Calculated properties

[DFT (PBEsol)] monoclinic Nb₆AsPS₁₂ (space group Pm) (remark: doubtful: the cell and its end members may not have kept one structure): energy of mixing from Nb3AsS6 and Nb3PS6 in the P21/m structure = 0.508 meV/atom